W substituting for Ru at the Σ9 (221)[1-10] symmetric tilt grain boundary in CsCl-type RuAl, 1.25 solute atoms per nm² by r2SCAN meta-GGA => closest W-Ru approach 2.49 angstrom, closest W-Al approach 2.64 angstrom, Bader charge of the W solute 0.03 e, solute-induced expansion normal to the boundary (relative to the clean boundary) 0.03 angstrom